Calculated properties

r²SCAN+rVV10//rev-vdW-DF2 predicts that the reaction CH3OH* → CH3O* + H* on Ru(0001) precovered with 2.5 acac per nm² (1.59 nm² cell, acac: acetylacetonate) (remark: the same calculation in rev-vdW-DF2 missed its lab check on clean surfaces' barriers; the clean surface's cell may differ in width) has an energy of the transition state less that on the clean surface, both relative to the gas of -0.10 eV. RPBE//rev-vdW-DF2 gives the reaction RhF6* → RhF5* + F* on Rh(111) precovered with 5.0 C2H5 per nm² (1.01 nm² cell) (remark: it binds differently on the clean surface) an energy of the transition state less that on the clean surface, both relative to the gas of 0.81 eV.